Computed values

Compound; Symmetry; Case; Functional; Remark; Surface formation energy [J/m²]; experiment
rock salt NaCl; Fm-3m, #225; (110) surface, t_film = 4.0 Å; GGA-PBEsol; -; 0.31; NaCl (Fm-3m): surface energy = 0.3 J/m² (single crystal)
ZrPt; Cmcm; (001) surface, 12.8 Å film; CHGNet 0.3.0 (machine-learned potential); -; 1.05; -
ilmenite-type LiNbO3; -; (0001) surface, t_film = 4.7 Å; PET-OMat-S (machine-learned potential); -; 0.23; -
anatase TiO2; -; (110) surface, t_film = 5.4 Å; rigid-ion Morse (force field); -; 1.98; TiO2 (anatase, I41/amd): mean surface energy = 0.74 J/m² (anhydrous surface)
VTiGe2; Immm, #71; (100) surface, t_film = 7.1 Å; GGA-PBEsol; doubtful: it includes the strain energy of another functional's geometry; 2.01; -
Cr3B4; Immm, #71; (100) surface, t_film = 4.3 Å; r²SCAN; doubtful: it includes the strain energy of another functional's geometry; 3.87; -
coloradoite (HgTe); -; (110) surface, t_film = 14.1 Å; PET-OMat-S (machine-learned potential); -; 0.10; -
bcc Mo; -; (110) surface, t_film = 15.7 Å; MEAM (force field); -; 2.84; Mo (Im-3m): mean surface energy = 1.96 J/m² (solid-vapor, at the melting point)
Au3Ag; C2/m, #12; (010) surface, t_film = 5.7 Å; GGA-PBEsol; -; 1.23; -
Ti2N2O; Cmc21, #36; (110) surface, t_film = 20.8 Å; MACE-MPA-0 (machine-learned potential); doubtful: the cells may differ in a second way, such as a distortion that only some of them made, so their differences needn't come from the stated change; -0.08; -
Ga4P2AsSb; R3m; (11-20) surface, 8.0 Å film; MACE-MPA-0 (machine-learned potential); -; 0.50; -
Pb2SSe; P4/mmm, #123; (110) surface, t_film = 6.0 Å; r²SCAN; doubtful: it includes the strain energy of another functional's geometry; 0.17; -